Computed values

At the r²SCAN level, Al₂PAs (space group R3m) shows a computed band gap of 1.72 eV.